Calculated properties

Ni2As [P4/nmm] was studied in r2SCAN meta-GGA, where its states at the Fermi level equals 0.90 per eV per atom.

hexagonal TiCuSn [P6$_3$/mmc] was studied in r2SCAN meta-GGA, where its colour CIELAB (L*) equals 71, its colour CIELAB (a*) equals 3, its colour CIELAB (b*) equals -3 and its colour CIELAB (C*) equals 4.

Within r2SCAN+U+rVV10, K2VBr5 [C2] is found to have a field gradient Vzz (K) of -0.73 ×10²¹ V/m², a field gradient's asymmetry (K) of 0.65, a quadrupole coupling size (K) of 1.07 MHz, a highest NQR line (K) of 0.571 MHz, a field gradient Vzz (V) of -9.58 ×10²¹ V/m² and a field gradient's asymmetry (V) of 0.04.

monoclinic silver dichromate [C2/m] was studied in r2SCAN meta-GGA, where its elastic constant (C44) equals 29.1 GPa, its elastic constant (C55) equals 20.0 GPa, its elastic constant (C66) equals 10.7 GPa, its elastic constant (C15) equals 1.7 GPa, its elastic constant (C25) equals 14.8 GPa and its elastic constant (C35) equals 8.7 GPa.